First-principles data

In the lab, CdS (P63mc) shows an electron affinity of 4.5 eV (approximate value) and an ionisation energy of 7.21 eV. According to r2SCAN+rVV10, the (10$\bar{1}$0) face of wurtzite CdS in P6$_3$mc has an electron affinity χ from a semilocal functional of 4.74 eV and an ionisation potential from a semi-local functional of 6.35 eV.

At the r2SCAN+rVV10 level, the (010) face of orthorhombic CdBe$_2$Se$_3$ in Fdd2 shows an electron affinity χ from a semilocal functional of 3.08 eV and an ionisation potential from a semi-local functional of 5.98 eV.